First-principles data

HfZrSnS6 (P3m1); DFT (PBE); energy of formation: -0.86 eV/atom
AlAs6Ga5 (Pmm2, no. 25); LAK (remark: doubtful: it includes the strain energy of another functional's geometry); energy of formation: -0.49 eV/atom
GeTaCSn (P3m1); PET-OMat-S (machine-learned potential); energy of formation: 0.51 eV/atom
CuO6ScSn2 (Pmm2, no. 25); r2SCAN meta-GGA (remark: doubtful: it includes the strain energy of another functional's geometry); energy of formation: -1.94 eV/atom
Ge2O6Sn (C2, no. 5); SevenNet-l3i5 (machine-learned potential); energy of formation: -1.52 eV/atom
AlAs6Ga3In2 (P3m1, no. 156); SevenNet-0+D3(BJ) (machine-learned potential); energy of formation: -0.26 eV/atom
Heusler Ga2IrLi; DFT (PBEsol); energy of formation: -0.51 eV/atom
Sn3TiS4Se4 (P-3m1); vdW-DF; energy of formation: -0.62 eV/atom
wurtzite AlN (P6_3mc, no. 186); DFT (PBE); energy of formation: -1.41 eV/atom; vs measured: formation enthalpy = -318 kJ/mol (298.15 K)
Bi2HfO6Pb (R3, no. 146); MACE-MPA-0+D3(BJ) (machine-learned potential); energy of formation: -2.04 eV/atom
Hf2ZrSiO8 (Amm2); SevenNet-l3i5 (machine-learned potential); energy of formation: -3.06 eV/atom
Ge7Si3 (Imm2); PBE+SOC (remark: doubtful: it includes the strain energy of another functional's geometry); energy of formation: 0.03 eV/atom
HfO6Sr2Ti (P4/mmm, no. 123); MACE-MPA-0 (machine-learned potential); energy of formation: -3.39 eV/atom
Rb2InMnP2 (Cmce); DFT (PBE); energy of formation: -0.26 eV/atom
Co5Ge6RuZr (Cmm2, no. 35); DFT (PBEsol); energy of formation: -0.40 eV/atom
Sr2OBr2 (Cmmm); SCAN (remark: doubtful: it includes the strain energy of another functional's geometry); energy of formation: -2.58 eV/atom
AlCoCu (P3m1, no. 156); PET-OMat-S (machine-learned potential); energy of formation: -0.04 eV/atom
BaMgO6SrW (F-43m, no. 216); DFT (PBE); energy of formation: -2.74 eV/atom
HgMnTe2 (Cm, no. 8); MACE-MPA-0 (machine-learned potential); energy of formation: -0.18 eV/atom
GeTiZr (Cmcm, no. 63); MACE-MPA-0 (machine-learned potential); energy of formation: -0.67 eV/atom
Mg6O7Zn (R-3m, no. 166); DFT (PBEsol) (remark: doubtful: it includes the strain energy of another functional's geometry); energy of formation: -2.61 eV/atom
Co3Mn5 (I4/mmm, no. 139); MACE-MPA-0 (machine-learned potential); energy of formation: -0.02 eV/atom
Ag3O4Sb (P-43n, no. 218); rSCAN (remark: doubtful: it includes the strain energy of another functional's geometry); energy of formation: -0.68 eV/atom
Bi2InGaO6 (P-6m2); DFT (PBEsol); energy of formation: -1.42 eV/atom